With PBEsol+DMFT, we obtain for Hf2MoFe3 (R-3m) (remark: not the ground state) a largest long-lived d-shell local moment in the paramagnetic state of 0.798 μB and a highest instantaneous on-site magnetic moment of the d electrons of 1.984 μB.